Simulation summary

Task: estimate the HSE03 result for Ta2CO in P3m1 (on the lattice of Ta2CN).
Answer: near-Fermi-level density of states (DOS, window half-width ≈ 0.2 eV) 0.122 states/eV per atom

Q: What does GW (G0W0@PBE) give for SrMg2Ti2O7 in Imm2 (at 12 GPa)?
A: The calculated band gap is 3.84 eV.

Task: estimate the DFT-r2SCAN result for RbK2OCl in P4/mbm (remark: without LO-TO splitting).
Answer: maximum zone-center phonon frequency (no LO-TO splitting) 298 cm-1

Q: What does HSE06+D3(BJ) give for trigonal ordered GaTe0.75Se0.25 in P3m1?
A: The calculated band gap is 0.83 eV.